Computed values

Q: What does DFT-HSE06 give for a V_{Fe}[0] center in FeRh₂Pt (P4/mmm, No. 123) (periodic cell with 32 atoms)?
A: The density of states within about 0.4 eV of the Fermi energy is 0.515 states/eV per atom, the spin polarization near the Fermi level is -4.62 %, the net μ_spin per cell is 31.75 μB and the maximum local spin moment is 3.754 μB.

Task: estimate the DFT-HSE06 result for BaSrMg4Ti4O14 (Cm).
Answer: formation energy -3.0 eV atom⁻¹